Calculated properties

Hf$_4$MnRh$_3$(1 1 0) slab [P4/mmm], 4.5 Å film / HSE06 (remark: doubtful) / work function 3.90 eV
V$_5$W$_2$Cr(1 0 0) slab [I4/mmm], 8.5 Å film / r2SCAN / work function 4.85 eV
Rh$_5$Ni(1 1 0) slab [P4/mmm], 7.5 Å film / HSE06 / work function 5.18 eV
ZrCr$_2$Al$_4$(1 0 1) slab [I4/mmm], 3.9 Å film / LDA / work function 4.50 eV
Au$_5$Zn$_2$Ga$_2$(1 0 0) slab [C2/m], 13.8 Å film / PBEsol / work function 4.53 eV
ordered Hf$_{0.25}$Zr$_{0.5}$Ti$_{0.25}$N(11-20) slab [P-6m2], 6.2 Å film / r2SCAN+SOC / work function 3.77 eV
BaMnRhP2 [I-4m2], (100) surface, 7.8 Å film / WC / work function 3.88 eV
Sc$_2$SbS(10-10) slab [R-3m], 9.9 Å film / LDA / work function 4.13 eV